Calculated properties

crystal & symmetry & system & method & remark & result \\
\hline
amorphous InGaO_x (In/Ga = 3/1) & - & O atom (bonded to 3 In and 1 Ga; 3.95 Å from the defect) at interstitial H (charge +1; as a hydroxyl; nearest metals Ga at 2.2 Å, In at 2.6 Å, In at 2.6 Å, In at 2.7 Å and In at 2.7 Å) & r2SCAN & such values missed their lab check; a learned potential made the glass & nuclear quadrupole coupling constant C_Q of ¹⁷O 2.42 MHz; ηQ 0.68 \\
wurtzite aluminum nitride & P63mc & Al-site Cr, charge 0, spin 3/2, about Cs symmetry, nucleus: Al with 4 N at 1.89 to 1.90 Å, 3.11 Å from the atom with the most spin, mean of 2 alike & PBEsol on HSE06 geometries & - & ²⁷Al quadrupolar coupling constant 2.03 MHz; site spin magnetisation (Voronoi-cell integration) 0.011 electrons \\
amorphous SiBCN with 8% H and one added Sr atom & - & charge state +2, EF at midgap, averaged over the lowest-energy site of each cell & HSE06 on r²SCAN geometries & not checked against measurements; the glass is a bond-switching model; the guest binds to a flaw of the glass in some cells; the glass settled further in some cells & E_sol vs. isolated Sr atom -3.48 eV \\
GaN (gallium nitride) & P63mc & Be_i at the core of the mixed threading dislocation with b = 1/3⟨11-23⟩, b = (1/3)⟨11-23⟩, u = [0001], gliding on (1-100), lowest-energy core of those found, linear defect density 1/(10.4 Å) & HSE06 on r²SCAN geometries & the same calculation in r2SCAN missed its lab check in Si; may not be converged with the cell's size & binding energy to the dislocation in charge state +2 (positive = attractive) 3.64 eV \\
a-In–Ga–Zn–O with cation ratio In:Ga:Zn = 2:3:1 & - & random O atom, undefected & LAK with a full core hole on r²SCAN geometries & such values missed their lab check; a learned potential made the glass & O K-edge onset for O bonded to 1 In + 1 Ga + 1 Zn (σ = 0.25 Mb, 1 eV broadening, calibrated to expt. ZnO peak, avg. of 3 sites) 532.14 eV; mean O K-edge centroid energy for 64 sites (528–548 eV window, 1 eV broadening, calibrated against the experimental ZnO peak) 538.54 eV; spectral centre of mass of the O K-edge absorption (528 to 548 eV, 1 eV smearing, calibrated using the measured peak of ZnO, minimum among 64 sites) 538.10 eV; O K-edge XANES centroid energy (max. of 64 sites, range 528–548 eV, broadening 1 eV, calibrated to the expt. ZnO peak) 539.07 eV; site-to-site variation (1σ) in the O K-edge XAS centroid energy across 64 sites 0.21 eV; site-averaged O K-edge NEXAFS centroid for the 7 atoms with a first coordination shell of 2 Ga and 1 Zn (528–548 eV window, 1 eV broadening, calibrated to the experimental peak position of ZnO) 538.66 eV \\
reaction 1/2 [Cu(Me-amd)]2(g) + 1/2 AlI3(g) → Cu(s) + 1/2 AlI(g) + CH3CHNCH3(g) + HCN(g) + HI(g) & - & Me-amd: N,N'-dimethylacetamidinate & CCSD(T) with measured sublimation enthalpies & - & ΔH(298 K) of reaction 3.03 eV \\
Zr (zirconium) & P63/mmc & ruthenium on a zirconium site at an I2-type (0001) stacking fault & r2SCAN & this method missed its lab check; a lower structure may be missing & change in fault energy per 1% of sites, estimated for a dilute random solid solution -8.5 mJ/m² \\
zinc-blende ZnS & F-43m & interstitial B & r²SCAN with HSE06 band edges & a lower state may be missing; an unsure finite-size correction; such peaks were too low in GaN & emission peak energy for radiative electron capture in charge state +3 1.31 eV \\
otherwise clean Si(001)-2×1 with one C atom occupying the closest equivalent top site that is not bonded to the site & - & reaction PH2* → PH* + H* (decomposition of an adsorbed fragment; the group's H moves to a surface Si atom that is two bonds from its site) at the two atoms of one dimer (Si-PH2 and Si-H), A = 2.36 nm² per surface cell & rev-vdW-DF2//r²SCAN+rVV10 & r2SCAN+rVV10 missed its lab check on barriers; a bare dimer is flat rather than buckled in some state; its electronic state is in doubt & ΔE‡_rev 0.60 eV \\
amorphous GaZnO_x (Ga/Zn = 1/5) & - & O atom (bonded to 1 Ga and 3 Zn; 2.79 Å from the defect) at an O vacancy holding two H (charge +2; as one H on metal and a hydroxyl; the missing O was bonded to 4 Zn; nearest metals Zn at 1.9 Å, Zn at 1.9 Å, Zn at 2.3 Å, Zn at 2.9 Å and Zn at 3.1 Å) & LAK on r²SCAN geometries & such values missed their lab check; a learned potential made the glass & nuclear quadrupole coupling constant C_Q of ¹⁷O 4.27 MHz \\
β-gallium oxide & C2/m & N–Ga complex (N_O–Ga_i), charge +1, spin 1/2, on the O site with 3 Ga at a mean 1.87 Å, about Cs symmetry, nucleus: O with 3 Ga at 1.83 to 1.85 Å, 1.85 Å from the atom with the most spin & r²SCAN on HSE06 geometries & this charge is never the stable one & ¹⁷O quadrupolar coupling constant CQ 5.65 MHz; site spin magnetisation (Voronoi-cell integration) 0.062 electrons \\
gas-phase dissociation VH(NHMe)3⁻ → V(NHMe)3 + H⁻ & - & - & ωB97M-V//ωB97X-D3(BJ) & not checked against measurements & D(0 K) 2.62 eV \\
Nb on Hf's site in a stack of amorphous HfO2 between TiN(001) electrodes & - & interface #1, 2.1 Å from the electrode's outermost atomic layer, first shell of 1 N and 5 O, 8.6×10¹³/cm² & LAK & one site in one model & change in the electrode's Bader electron count caused by the defect -0.32; qB(Nb), the net Bader charge 2.19 e \\
bixbyite-structure In2O3(111) fluorinated to 3.4 F per nm² & - & reaction In* + 3 F* + 2 NH3(g) → In vacancy + InF(NH2)2(g) + 2 HF(g) at a top In atom (originally bonded to 3 O and 3 F), surface area of 1.78 nm² per cell & RPBE//r²SCAN+rVV10 & r2SCAN+rVV10 missed its lab check on which materials etch & net reaction energy per atom removed 4.77 eV \\
the gas-phase protolysis RuF5 + HCOOH → Ru(HCOO)F4 + HF & - & - & ωB97X-D3(BJ) & - & quartet-path activation entropy (298 K, 1 bar) relative to the isolated reactants -173.5 J/(mol K); zero-point contribution to the activation enthalpy from separated reactants, quartet path 1.5 kJ/mol \\
oxygen vacancy with incorporated sulfur near the interface between amorphous HfO2 and the amorphous SiO2 beneath it & - & 0.3 Å into the a-HfO2 from interface 1 & HSE06 & one site in one model; a metastable level; the passivant doesn't stay bonded at the defect; includes a wider rearrangement of the stack; an unsure charge correction; this method missed its lab check & +6/+5 trap level above the valence band edge of amorphous HfO2 3.35 eV; +5/+4 trap level above the valence band edge of amorphous HfO2 1.55 eV \\